Calculated properties

in-plane migration of the substitutional Mg plus Ni-site vacancy pair along the Σ3 (112)[1-10] symmetric tilt boundary of NiAl with the CsCl structure was studied in RPBE (remark: not checked against measurements; may depend on the cell's width), where its E_segr vs the same defect in bulk NiAl (<0 = bound) equals -0.58 eV.